| Formula | Functional | Remark | Result |
|---|---|---|---|
| gas-phase reaction SiH2(N(CH3)2)(NH2) + NH3 → SiH(N(CH3)2)(NH2)2 + H2 | ωB97M-V//ωB97X-D3(BJ) | - | enthalpy change from reactants to products at 298 K -61.9 kJ/mol; ΔG_rxn (100 °C, 1 bar) -48.5 kJ/mol; ΔG_rxn (200 °C, 1 bar) -45.3 kJ/mol; ΔG_rxn (300 °C, 1 bar) -42.5 kJ/mol; ΔG_rxn (400 °C, 1 bar) -40.1 kJ/mol |
| protonolysis channel of the gas-phase VCl4 + (CH3)2NNH2 reaction leading to V(CH3N(CH3)NH)Cl3 + HCl | PW6B95-D3(BJ)//ωB97X-D3(BJ) | the same calculation in ωB97M-V missed its lab check on transition metals' reaction enthalpies | enthalpy change from reactants to products at 298 K -40.1 kJ/mol |
| the gas-phase silylation WO2Cl2 + SiHCl3 → WO2(SiCl3)Cl + HCl | r2SCAN-D4//ωB97X-D3(BJ) | not checked against measurements | enthalpy change from reactants to products at 298 K 130.3 kJ/mol |
| metathesis reaction Mo(CH2CHCH2)4 + AlCl3 → Mo(CH2CHCH2)3Cl + Al(CH2CHCH2)Cl2 in the gas phase | ωB97M-V//ωB97X-D3(BJ) | not checked against measurements | enthalpy change from reactants to products at 298 K 68.9 kJ/mol; ΔG_rxn (100 °C, 1 bar) 43.6 kJ/mol; ΔG_rxn (200 °C, 1 bar) 37.6 kJ/mol; ΔG_rxn (300 °C, 1 bar) 31.6 kJ/mol; ΔG_rxn (400 °C, 1 bar) 25.6 kJ/mol |